Calculated properties

DFT-PBEsol predicts that a (001)-oriented surface of SrCaAuN (Cmcm) (d_slab = 9.8 Å) has a surface energy γ of 0.63 J/m^2. r2SCAN-L predicts that the Bi_Sn defect in SnSi₅C₆ (Pmm2) (substitution level 1/6) (remark: doubtful: it includes the strain energy of another functional's geometry) has a ΔE_sub of 2.88 eV. DFT (LDA) gives the Cl_O defect (site 3 of 5) in Pb₂ScTaO₆ (Pmm2) (16.7% Cl-doped) (remark: doubtful: the moment doesn't fit the electron count, so bands are partly filled on this k-mesh) a total spin moment m_s of the cell of 0.537 μB and a maximum local spin moment of 0.064 μB. DFT-PBEsol predicts that a (010)-oriented surface of Bi₃InS₆ (P2₁/m) (d_slab = 8.0 Å) has an ionisation energy of 5.53 eV. DFT-HSE06 predicts that the Ge_Al defect (site 2 of 2) in InAlSb₂ (R3m) (substitution level 1/8) has a ΔE_sub of 1.32 eV. OFR2 predicts that the neutral Siᵢ defect in BaPd₆Si₄ (P6̄m2) (33-atom simulation cell) has a N(E) within ~0.4 eV of E_F of 0.396 states/eV per atom. BEEF-vdW predicts that Sb substituting for S (next to 2 Cr) in LaCrS3 (Pnma) (1 in 24) (remark: doubtful: it includes the strain energy of another functional's geometry) has a ΔE_sub of 2.83 eV. GAM predicts that a (001)-oriented surface of Hf₃TiIn (Cmcm) (d_slab = 4.4 Å) (remark: doubtful: it includes the strain energy of another functional's geometry) has a surface energy γ of 1.89 J/m^2. mBEEF gives a neutral Zn-on-Zr antisite in ZrZn3 (P63/mmc) (24-atom cell, Zn-rich) (remark: doubtful: it includes the strain energy of another functional's geometry) a formation energy of 0.94 eV. v2-sregTM gives a neutral vanadium-on-Rh antisite in V₂RhPt (Cmmm) (32-atom simulation cell) a N(E) within ~0.4 eV of E_F of 0.953 states/eV per atom. r2SCAN+rVV10+SOC predicts that the Ta_Mo defect (site 3 of 3) in Nb₆Mo₅Ge (C2/m) (substitution level 1/10) has a ΔE_sub of 0.25 eV. DFT-r2SCAN gives a (101)-oriented surface of Ruddlesden-Popper Sr₃Fe₂O₆ (d_slab = 3.7 Å) (remark: not the ground state) a maximum local spin moment of 3.752 μB. DFT-r2SCAN gives a neutral C vacancy in La9In3C2 (P-3m1) (28-atom cell) a N(E) within ~0.4 eV of E_F of 0.879 states/eV per atom. WC predicts that a neutral Sc-on-Zn antisite (site 1 of 3) in ScAu4Zn3 (P4/mmm) (32-atom cell, from the pure elements) (remark: doubtful: it includes the strain energy of another functional's geometry) has a formation energy of -0.41 eV. r2SCAN+SOC predicts that a (100)-oriented surface of LaRhPF (P4/nmm) (d_slab = 9.7 Å) has a vacuum work function of 3.63 eV. DFT-HSE06 predicts that a (112̄0)-oriented surface of FrCrSe₂ (R3̄m) (d_slab = 3.9 Å) (remark: doubtful: it includes the strain energy of another functional's geometry) has a surface energy γ of 0.20 J/m^2. DFT-PBEsol predicts that a (001)-oriented surface of ZrAg₄ (Immm) (d_slab = 7.3 Å) has a surface energy γ of 1.05 J/m^2. DFT-r2SCAN gives Zn substituting for Co in Co2FeAl (Fm-3m) (1 in 16) (remark: doubtful) a total spin moment m_s of the cell of 42.13 μB. DFT-PBEsol predicts that a (101)-oriented surface of MgZr₅Zn₄ (P4/mmm) (d_slab = 13.0 Å) has a N(E) within ~0.2 eV of E_F of 0.846 states/eV per atom. optB88-vdW gives LaPd₆Bi (P4/mmm) a N(E) within ~0.4 eV of E_F of 0.373 states/eV per atom. r2SCAN+rVV10 gives Ti₆AlSn (P3̄m1) a calculated electronic band gap of 0.00 eV. BEEF-vdW predicts that Hf₄Ta₂Al₃C₃ (C2/c) has a N(E) within ~0.4 eV of E_F of 0.331 states/eV per atom. SG4 gives Hf₂S (P6₃/mmc) a N(E) within ~0.4 eV of E_F of 0.476 states/eV per atom. DFT-HSE06 predicts that the Re_Pt defect (4-fold site) in Pt₂Si (P31m) (substitution level 1/18) has a ΔE_sub of 2.34 eV. DFT-r2SCAN gives a (100)-oriented surface of PdNiAu₆ (I4/mmm) (d_slab = 8.1 Å) a calculated electronic band gap of 0.00 eV. DFT-HSE06 predicts that CrIn₂Se₂S₂ (Imma) (remark: doubtful: it includes the strain energy of another functional's geometry) has an E_f of -0.68 eV per atom. DFT-PBEsol gives the Nb_W defect in B2 WMo (substitution level 1/16) a N(E) within ~0.4 eV of E_F of 0.534 states/eV per atom. r2SCAN+SOC gives a (100)-oriented surface of MgIrP (Pnma) (d_slab = 9.5 Å) (remark: doubtful: it includes the strain energy of another functional's geometry) a surface energy γ of 1.33 J/m^2. DFT-r2SCAN gives Al₂InSb₃ (Cmc2₁) a density of 4.729 g/cm³, an average nearest-neighbour interatomic distance of 2.699 Å, a cell parameter a of 13.32 Å, a b lattice parameter of 7.692 Å, a lattice parameter c of 7.321 Å and an In–neighbour distance averaged over the 4 closest atoms of 2.836 Å. vdW-DF2 gives the Lu_W defect in 2H-WS₂ (P6₃/mmc) (substitution level 1/8) a ΔE_sub of 0.08 eV. DFT-PBEsol gives the Li_Ag defect in AgAl₆ (R3̄m) (substitution level 1/4) a N(E) within ~0.4 eV of E_F of 0.347 states/eV per atom. DFT-HSE06 predicts that Ta₂Nb₂Mn (I4/mmm) has a N(E) within ~0.2 eV of E_F of 0.675 states/eV per atom.